{"formula": "atomic H adsorbed on bare Ag(111)", "case": "coverage 0.87 per nm²", "xc": "r2SCAN+rVV10", "shortest interfacial H-Ag bond, adsorbate H to substrate Ag [Å]": 1.91}